AgGaSi2AsP3 (P1); HSE06; calculated band gap 1.5 eV
V$_{2}$Mo$_{3}$O$_{14}$ (Pc); r2SCAN+U; calculated band gap 1.9 eV
NiSnSe (P2$_{1}$3); HSE06; calculated band gap 0.0 eV
Cu2InSbS4 (Cm); HSE06; calculated band gap 1.4 eV